First-principles data

LuAsSe (P4/nmm) was studied in r2SCAN+rVV10, where its ρ_calc equals 8.75 g/cm^3, its signed distance to the hull of all other phases (positive above) equals 14 meV/atom, its E_coh equals 5.00 eV/atom and its total density of states (TDOS) at EF equals 0.14 per eV per atom.
Within the study of a defect (r2SCAN+rVV10, against HSE06's band edges), a P dopant on a S site in Li2Cu2SiS4 (Pnma) is found to have a defect formation energy E_f (EF at midgap, most favorable chemical potentials) of 0.58 eV.
sodium hydrogen selenate (NaHSeO4) (P21/c) was studied in GW (G0W0@r2SCAN), where its computed energy gap equals 7.72 eV.
C11H9O10 (P-3) (gap: G0W0, wavelength: 589, thickness: 500) was studied in G0W0@r2SCAN, where its computed G0W0 band gap to which the spectrum is shifted equals 7.59 eV.
Interstitial H in MgHgO2 (R-3m) was studied in r2SCAN+rVV10, against HSE06's band edges, where its donor level of interstitial hydrogen below the conduction-band minimum equals 0.44 eV and its depth of the defect's deepest level from the nearer band edge equals 0.44 eV.
Within PBE, a (001) slab of BaIr6B2 (P4/mmm) (same facet, different termination) is found to have a γ_surf of 1.11 J/m².
A (110) slab of ThBi (Pm-3m) was studied in PBE, where its workfunction equals 3.57 eV.
Within r2SCAN, tetragonal Ba2YCu3O6 (P4/mmm) is found to have a bulk modulus of 105 GPa, a modulus of rigidity (G) of 47 GPa and an E-modulus of 124 GPa. As measured, it has a bulk modulus of 125 GPa (tetragonal, high-pressure X-ray diffraction).
A (010) slab of TbNiAl2 (Cmcm) was studied in RPBE (remark: on (010), with the saddle 0.20 eV below the gas), where its dissociative adsorption barrier of gas-phase N2 (RPBE) equals 0.00 eV.
Within r2SCAN, averaged at 300 K, BiICl2 (P21/m) is found to have an average hole effective mass of 2.97 m₀.
Cu on B in STF-type silica with 0 Ge was studied in our DFT code (PBE-D4), where its E_bind(N2) equals 112 kJ/mol, its E_bind(CO2) equals 56.8 kJ/mol, its mass density (ρ) equals 1.96 g/cm^3 and its Df equals 3.7 Å.
Li3LaBi2 (P-3m1) was studied in HSE06+D3, where its computed smallest direct gap equals 0.91 eV, its ρ_calc equals 7.16 g/cm^3 and its signed distance to the hull of all other phases (positive above) equals -37 meV/atom.
Within r2SCAN+rVV10, GdBrCl2 (Cmcm) is found to have a ρ_calc of 5.04 g/cm^3, a signed distance to the hull of all other phases (positive above) of 7 meV/atom and an E_coh of 4.59 eV/atom.
Within VASP (PBEsol with hybrid band edges), CuI with 20% CuBr, doped with 10^16.5 cm⁻³ Li, grown at 350 °C with anion share 0.74 is found to have a log10 of the hole concentration in cm⁻³ of 18.83 and a log₁₀(compensating charge density/cm⁻³) of 18.46.
Within r2SCAN, BaNi2Ge2 (I4/mmm) is found to have a magnetization M of 0.00 μB per atom.
Sm2MgCF4 (R-3m) was studied in r2SCAN, where its ρ_calc equals 6.23 g/cm^3.
Within r2SCAN, LaSF (P4/nmm) is found to have a ρ_calc of 5.51 g/cm^3, a signed distance to the hull of all other phases (positive above) of -43 meV/atom and an E_coh of 6.05 eV/atom. Measurements on it find a density of 5.54 g/cm³ (tetragonal PbFCl type, X-ray density).
Within r2SCAN+rVV10, LaZrGe (I4/mmm) is found to have a largest atom-resolved magnetic moment of 0.53 Bohr magnetons, a μ0M of 0.24 T, an unsigned degree of spin polarisation at EF of 16 % and an energy advantage of parallel spin alignment over the best alternative arrangement of 14.7 meV per magnetic atom.
NaLiMgSe2 (P3m1) was studied in r2SCAN+U ΔSCF, scaled to measurement, where its energy of the first 4f → 5d absorption band of Eu²⁺ equals 2.64 eV and its Eu²⁺ 5d–4f emission energy equals 2.46 eV.
3C-SiC:NV⁻ at an applied strain of (+2, +2, −1)% was studied in ΔSCF r2SCAN with transition dipole from the orbitals, where its radiative decay time equals 84.3 ns.
Within HSE (33% exact exchange) defect energies in mass action, GaP doped to 10^19.6 cm⁻³ with zinc, grown at 1000 °C in 10^−2 bar of hydrogen with the anion chemical potential a fraction 0.55 of the way from the anion-poor to the anion-rich limit, and subsequently annealed at 500 °C is found to have a log10 of the hole concentration in cm⁻³ of 19.47, a log₁₀(compensating charge density/cm⁻³) of 18.56 and a supersaturation in energy terms of -0.00886 eV.
GaN with Mg impurities at 10^15 cm⁻³, grown at 1100 °C under conditions corresponding to 1 on a scale from anion-poor (0) to anion-rich (1) was studied in HSE (33% exact exchange), where its acceptor level above the valence band maximum equals 0.461 eV.
The (110) surface of AcRu2B2 (Fddd) was studied in r2SCAN, where its workfunction equals 3.90 eV.
YCuTe2 (P63mc) was studied in r2SCAN+rVV10, where its E_f equals -1.04 eV/atom.
In2AsP strained by +1% was studied in VASP (mBJ), where its log10 of the direct hhe Auger coefficient equals -28.82 cm⁶/s and its lowest indirect valley (X or L) energy above the direct valley equals 0.865 eV.
K2BeBr4 (P21/m) was studied in r2SCAN, where its ρ_calc equals 3.09 g/cm^3, its signed distance to the hull of all other phases (positive above) equals 8 meV/atom and its E_coh equals 3.21 eV/atom.
Within PBE, Sr2Ir (P-3m1) is found to have a computed energy gap of 0.00 eV.
Ge grown at 580 °C and doped with Ga to 10^20.3 cm⁻³ was studied in VASP (PBEsol with hybrid band edges), where its log10 of the hole concentration in cm⁻³ equals 20.30 and its acceptor level above the valence band maximum equals 0.00817 eV.
Within r2SCAN, scheelite-type barium molybdate (I41/a) is found to have a magnetization M of 0.00 μB per atom.
A (10-10) slab of Be2ThN2 (P-3m1) was studied in r2SCAN, where its γ_surf equals 1.49 J/m².
Si-face 3C-SiC(111) terminated with 2/3 ML CN and 1/3 ML As under −0.5% strain was studied in PBEsol, where its E_grafting equals 0.529 eV per site.
Within r2SCAN+U, scaled to measurement, barytocalcite barium calcium carbonate is found to have a Mn²⁺ emission energy (r2SCAN+U) of 2.10 eV.